DFT results

Mg-In-Al compound Mg9In2Al (P4/mmm); r²SCAN; unscreened free-carrier plasma energy ħω_p: 7.55 eV; smallest eigenvalue of the unscreened plasma frequency tensor: 7.27 eV; energy of the lowest-lying plasmon: 11.61 eV; negative of the ratio of the real to the imaginary part of the permittivity at 633 nm: 1.6; opaque-surface solar absorptance α_sol: 16 %; VLT (10 nm film): 18 %
Cs-K-Na-Bi compound CsKNaBi (P-3m1); r2SCAN+rVV10; energy separation between the two highest valence bands: 0.00 eV
HoFeC2 (Amm2); r²SCAN; electronic density of states at the Fermi level N(E_F): 0.38 per eV per atom
K4HI2Cl (P2/m); r2SCAN+rVV10; electron mass parallel to the b-axis: 0.75 m_e; effective electron mass at 11° to the ab-plane normal: 0.78 m_e; electron effective mass at 11° from the a axis: 0.93 m_e
Rb2Zr6O13 (rubidium zirconium oxide) (C2/m); r2SCAN + SOC; spin-orbit-induced spin splitting in the valence band: 0.00 meV; spin-splitting coefficient α_VB: 0.00 eV Å; energy separation of the spin-split conduction bands: 0.00 meV; k-linear conduction-band spin-splitting coefficient: 0.00 eV Å
LiScPu2S4 (lithium scandium plutonium sulfide) (P2/m); r²SCAN; EFG V_zz (Li): 0.02 ×10²¹ V/m²; EFG V_zz (Sc): -0.87 ×10²¹ V/m²; scandium electric field gradient (EFG) asymmetry parameter: 0.28; magnitude of the Sc quadrupole coupling constant: 4.61 MHz; max. NQR freq. (Sc): 0.981 MHz
In-Sn-Bi compound In5SnBi4 (P4/mmm); r2SCAN+rVV10; D(E_F) with spin-orbit interaction: 0.49 per eV per atom
Cl2 Np1 Se2 (C2/m); r2SCAN+rVV10; magnetic moment: 0.00 μB/atom
RbCoNpN3 (rubidium cobalt neptunium nitride) (P-1); r²SCAN; ΔE_hull: 42 meV atom⁻¹; cohesive energy: 4.71 eV/atom; mass density: 6.58 g/cm3; formation energy with SOC: -0.698 eV/atom
Sr3Pd2O5 (strontium palladium oxide) (Immm); r²SCAN; electronic density of states at the Fermi level N(E_F): 0.057 per eV per atom
MnInBr3 (manganese indium bromide) (Pnma); r2SCAN+U+rVV10; V/N: 28.3 Å³ per atom
D024 HfPd3; r²SCAN; Bader partial charge averaged over Hf sites: 1.86 e; Bader partial charge averaged over Pd sites: -0.62 e
Na2PdP (sodium palladium phosphide) (Cmcm); r²SCAN; heat of formation: -0.50 eV/atom
Na4Pu3HfS8 (sodium plutonium hafnium sulfide) (R-3m); r²SCAN; plutonium 6d occupation number per atom: 2.0; plutonium 5f occupation number per atom: 5.4; centre of gravity of the occupied Pu 5f states with respect to the Fermi energy: -1.00 eV; hafnium 5d occupation number per atom: 2.5; sulfur 3p occupation number per atom: 4.7; centre of gravity of the occupied S 3p states with respect to the Fermi energy: -4.01 eV
La6Co2Ru (C2/m); r²SCAN; magnitude of the Ru quadrupole coupling constant: 51.2 MHz; max. NQR freq. (Ru): 15.1 MHz
Sr4Hf3O10 (strontium hafnium oxide) (Cmce); r²SCAN; mass density: 7.15 g/cm3